crystal  space group  case  functional  remark  highest optical phonon frequency at Γ [cm^-1]
LiAlO2  I-42d, #122  -  r2SCAN meta-GGA  without LO-TO splitting  773
TaRuRh2  P4/mmm, #123  -  DFT (PBEsol)  without LO-TO splitting  222
Zn3SSe2  P3m1, #156  -  DFT (PBEsol)  without LO-TO splitting  328
RbLiZnF6  P312, #149  in the unit cell of RbLiHgF6  WC  without LO-TO splitting  405
ordered GaAs0.8Sb0.2  I-4m2, #119  -  PET-OMAD-S (machine-learned potential)  without LO-TO splitting  260
chalcopyrite MgSiP2  -  +2% strain applied along the [110] axis  DFT (PBEsol)  without LO-TO splitting  480
CaLa2In  P4/mmm, #123  -  DFT (PBEsol)  without LO-TO splitting  149
BaAuIn2Ge  I4mm, #107  -  SevenNet-0 (machine-learned potential)  without LO-TO splitting  132